Simulation summary

model 4 of a 4H-SiC slab with SiO₂-covered polar surfaces, C atom (bonded to 3 Si at 1.78 to 1.79 Å; 2.1 Å from the defect's centre; 3.1 Å into the 4H-SiC from the interface at the C face (000-1) of 4H-SiC) at a Si vacancy (charge -3; spin moment 1 μB; 3.9 Å into the 4H-SiC from the interface at the C face (000-1) of 4H-SiC) in a stack | HSE (remark: one small model of the interface) | carbon partial atomic charge (IAO scheme, ground state): -1.18 e